Ti₂RuNiSb₂(110) in I4̄2d, 4.2 Å film by TASK => ionisation energy 3.83 eV